Computed values

At the r2SCAN+U level, Y2VO5 [C2/c] shows an atomic volume of 14.0 Å^3/atom. At the r2SCAN meta-GGA level, Mo$_{2}$NiS$_{4}$ [#2] shows a net magnetization of 0.00 μ_B/atom. According to a study of an altermagnet's splitting in HSE06 (with r2SCAN+U's k-mesh correction), CoFeVO5 [C2/c] (remark: from a coarse k-mesh) has a mean AM spin splitting at the HSE06 level of 0.102 eV. At the r2SCAN+U level, infinite-layer CaFeO$_{2}$ [#123] shows a theoretical direct band gap of 1.65 eV. According to HSE06 hybrid DFT, BaHfSb$_{2}$ [#166] has a net magnetization of 0.00 μ_B/atom. At the r2SCAN meta-GGA level, ordered Rb$_{0.5}$Na$_{0.5}$SiH$_{3}$ [#8] shows a G of 5 GPa and a tensile modulus of 14 GPa. According to a study of an altermagnet's splitting in HSE06 (with r2SCAN+U+rVV10's k-mesh correction), Co2CrBr6 [Pnnm] has a mean AM spin splitting at the HSE06 level of 0.128 eV. According to HSE06 hybrid DFT, β-B$_{4}$Dy$_{2}$O$_{9}$ has a ΔH$_{f}$ of -3.00 eV atom⁻¹. At the DD-r2SCANH with spin-orbit coupling level, βII-Li$_{2}$O$_{4}$SiZn shows a theoretical E$_{g}$ of 7.97 eV. According to r2SCAN meta-GGA, NdGa2Al2 [I4/mmm] has a ΔH$_{f}$ of -0.51 eV atom⁻¹. According to DFT (PBE), Cs3Rh8Te8 [C2/m] has a net magnetization of 0.00 μ_B/atom. According to DFT (PBEsol), Rb2MgZnBr6 [P4/m] has a net magnetization of 0.00 μ_B/atom.